Simulation summary

formula	symmetry	theory	mean distance from the Cd site to its 11 nearest neighbours [Å]
MgCd2Zn6	C2/m	r2SCAN meta-GGA	2.907